## clean rutile SnO2 (110) surface, ordered monolayer of the carboxylic acid C13H23F3O2 (R-COOH → RCOO* + H*, R = 12,12,12-trifluorododecyl, H* on a surface anion), packing density 4.66 molecules/nm², 2 per supercell
BEEF-vdW on rev-vdW-DF2 geometries results
remark: not checked against measurements; sensitive to the slab's thickness; not every molecule is bonded to the surface; protons moved, so the layer isn't quite the equation's product
average reaction energy per adsorbate (uncoated surface and gas as reference, negative = favourable): -2.24 eV

## bare Rh(111), ordered monolayer of the thiol C11H24OS (R-SH → RS* + ½ H2, R = 11-hydroxyundecyl), 5.36 molecules per nm², 1 per cell
optB88-vdW on rev-vdW-DF2 geometries results
remark: not checked against measurements
average reaction energy per adsorbate (uncoated surface and gas as reference, negative = favourable): -3.06 eV